DFT results

Calculations on the reaction HfCpCl3 → Hf(C5H5)Cl2* + Cl* (HfCpCl3 = trichloro(cyclopentadienyl)hafnium) at a full inhibitor layer of bis(dimethylamino)dimethylsilane (bound by SiMe2(NMe2)2 → SiC6H17N2* + ½ H2; 1.9 per nm²), less one molecule per cell, on bare Ru(0001) surface (1.57 nm² cell, gas at 10 Pa) with transition-state theory on optB88-vdW//r2SCAN+rVV10 (remark: not checked against measurements; with estimated vibrations) yield an Arrhenius activation energy for reaction from the adsorbed state (250 °C) of 0.19 eV, a log10 of the surface reaction rate constant relative to the adsorbed state, k in s⁻¹, T = 250 °C of 11.3, a common logarithm of the rate coefficient for the reverse process (per second) at 250 °C of 10.1 and a base-10 logarithm of the per-site forward rate in s⁻¹ at 250 °C, assuming no reverse reaction of 4.1. With RPBE//rev-vdW-DF2, we obtain for SiH₂Cl adsorbed on the Co/Si-terminated CoSi₂(110) surface (remark: the same calculation in rev-vdW-DF2 missed its lab check) a formation energy (gas-phase references: SiH₄, HCl, H₂) of -1.19 eV. Calculations on LuCd₂ (space group P6/mmm) with RPBE + Boltzmann transport (remark: the same calculation in r2SCAN missed its lab check; the phonons aren't converged; the lattice has imaginary phonons at 295 K in one or more functionals) yield a phonon-limited electrical resistivity along a at 373 K of 22.9 micro-ohm cm, a ρph along the c axis at 373 K of 18.0 micro-ohm cm and a direction-averaged phonon-limited resistivity at 373 K of 21.0 micro-ohm cm. Calculations on an O atom (bonded to 3 In and 1 Zn; 2.70 Å from the defect) at interstitial H (charge -1; as H on metal; nearest metals Zn at 1.7 Å, In at 1.8 Å, In at 2.4 Å, In at 3.1 Å and Zn at 3.6 Å) in amorphous In-Ga-Zn-O (In:Ga:Zn = 2:1:2) with LAK on r2SCAN geometries (remark: such values missed their lab check; a learned potential made the glass; usually not the lowest form at this charge) yield a ¹⁷O QCC (C_Q) of -1.66 MHz. Calculations on the gas-phase dissociative electron attachment e⁻ + Zn(NEtMe)2 → Zn(NEtMe) + NEtMe⁻ with ωB97M-V//ωB97X-D3(BJ) (remark: not checked against measurements) yield an Eth (thermochemical, 0 K) of 2.49 eV. With r2SCAN+rVV10, we obtain for perovskite SrHfO3 with 2 N for O and 1 O vacancy in 8 formula units (lowest arrangement found, stress-free, space group P1) (remark: not checked against measurements) a relative contribution of O orbitals to the CB edge of 0.20 and a relative contribution of N orbitals to the CB edge of 0.09. Calculations on gaseous cyclo[C(CCH2)CHCHCHCH] (10 Pa in 100 Pa of N2) with unimolecular rate theory on PBE0-D3(BJ) (remark: the same calculation in ωB97M-V missed its lab check on main-group rates; faster routes may be missing) yield a log10 of an upper bound on the total one-step unimolecular decomposition rate in s⁻¹ at 100 °C of -30.5, a log10 of an upper bound on the total one-step unimolecular decomposition rate in s⁻¹ at 200 °C of -20.4, a log10 of an upper bound on the total one-step unimolecular decomposition rate in s⁻¹ at 300 °C of -13.9, a log10 of an upper bound on the total one-step unimolecular decomposition rate in s⁻¹ at 400 °C of -9.2 and a lower bound on decomposition temperature T_dec, defined by a total one-step unimolecular rate of 0.01 s⁻¹ of 650 °C. Calculations on the etch step F2(g) → F (on the site's neighbour Ge and a further Ge) + F (on the site's own Ge), with the surface's Ge-Ge parted (the first reaction of F2 near the Ge-Ge back bond of (*Ge)3GeF) on Ge(111), with one H on each top Ge atom (1.25 nm² cell) with HSE06-D3(BJ)//r2SCAN+rVV10 (remark: not checked against measurements) yield a ΔE (separated reactants → product) of -4.30 eV. With HSE06 (partly with r2SCAN force constants) + T-matrix and Boltzmann transport, we obtain for the Nb_Al defect in corundum (alumina) (charge +2, no free-carrier scattering, averaged over directions) (remark: the same calculation in r2SCAN missed its lab check on dopants that give free carriers; the defect's scattering is probably a little low; may not be converged in the phonon mesh) a lattice thermal conductivity (LTC) with 1 × 10^17 defects/cm^3 at T = 300 K of 37.3 W m⁻¹ K⁻¹, a lattice thermal conductivity at 300 K for a defect concentration of 1 × 10¹⁸ cm⁻³ of 37.1 W m⁻¹ K⁻¹, a phononic thermal conductivity at 300 K with 1 × 10¹⁹ defects per cubic centimetre of 35.4 W m⁻¹ K⁻¹, a κL at 300 K with 1 × 10²⁰ defects/cm³ of 27.0 W m⁻¹ K⁻¹ and a κph (T = 300 K, n_def = 1 × 10²¹ cm⁻³) of 13.5 W m⁻¹ K⁻¹. With ωB97M-V/SMD//B3LYP-D4, we obtain for the aqueous cleavage of the Ge-Ge bond of Ge(OH)2-Ge on an edge of a ten-atom cage cut from germanium and capped with H, as on a (100) face (a cluster model of germanium) by HF (3 further explicit waters, etchant at 1 mol/L, associative path) (remark: this method missed its lab check) a free energy of the product complex with respect to the isolated reactants at 25 °C of 6.3 kJ mol⁻¹. With r²SCAN, we obtain for an In atom (with a share of the trapped electrons; neighbours O at 2.08, 2.17, 2.34 and 2.34 Å; nearest metal In at 2.73 Å; 3.35 Å from the defect) at an O vacancy holding one H (charge -1; as H on metal; the missing O was bonded to 1 Ga and 3 Zn; nearest metals Zn at 1.7 Å, Zn at 1.8 Å, Zn at 2.3 Å, Ga at 2.8 Å and In at 3.5 Å) in amorphous In-Ga-Zn-O (In:Ga:Zn = 1:2:1) (remark: not checked against measurements; a learned potential made the glass; metals trap two of the electrons, and in HSE06 such forms are almost never as stable as charge +1; without the cell's charged background, about 0.2 eV higher per unit of positive charge; with the core hole its sign may differ) an initial-state In 1s core-level binding energy shift relative to the In average in the defect-free film of 0.09 eV and an initial-state ΔBE(In 1s) vs. the same atom without the defect of 0.21 eV. With HSE06+rVV10 on r2SCAN+rVV10 geometries, we obtain for one W atom on free-standing monolayer GaSe with one Se vacancy in the upper face (remark: not checked against measurements; a trap on the path costs more to leave; assumes that the spin changes freely; leaving the opening costs more) a penetration barrier from above, relative to the landing site of 2.50 eV and an energy barrier for penetration through the sheet from below, measured from the landing site of 3.65 eV.